First-principles data

clean Ru(0001), surface Ru atom (bonded to 9 Ru, and to F of the adsorbate; level with the adsorbate-free surface's top heavy atom; one of 3 alike) beside intact adsorbed HfF4, surface coverage 0.99 nm⁻²
functional: RPBE ΔSCF on r2SCAN+rVV10 geometries
remark: its lab check passed, but had no case like this
Ru 3d5/2 core-level binding energy (CLBE, Fermi-level reference, aligned to one measured peak): 279.82 eV
Ru 3d5/2 CLS relative to the substrate component: -0.18 eV